{"formula": "aqueous acid–base equilibrium [SnCl2(H2O)] ⇌ H⁺ + [SnCl2(OH)]⁻", "xc": "PBE0-D3(BJ)/SMD//B3LYP-D4 with no outer waters and a literature proton hydration energy", "remark": "the same calculation in ωB97M-V/SMD missed its lab check; the method's mean absolute error on like measurements is 4.1 log units", "ionisation constant pKa at 25 °C": 5.2}
{"formula": "acid ionization of [Ag(NO3)(H2O)3] to [Ag(NO3)(OH)(H2O)]⁻ and H⁺ with loss of H2O in aqueous solution", "case": "ligand, in any protonation state: nitrate", "xc": "ωB97M-V/SMD//B3LYP-D4 with 12 explicit outer waters", "remark": "this method missed its lab check; the method's mean absolute error on like measurements is 1.6 log units", "ionisation constant pKa at 25 °C": 12.4, "standard Gibbs energy of reaction (Δ_rG°) at 25 °C [kJ mol⁻¹]": 70.9}